When In segregant at the coincidence interface between Rh(111) and β-Si$_{3}$N$_{4}$(0001) (most open Rh site substituted (one solute per 1.56 nm²), 25:3 commensurate cells, misorientation 30°, Si$_{3}$N$_{4}$ strains 2% and 2%) is calculated with r²SCAN (remark: not checked against measurements; an idealized interface, with no sites tried inside the Si3N4), the solute segregation energy, referenced to a substitutional site in bulk Rh (negative values favour segregation) is -0.76 eV.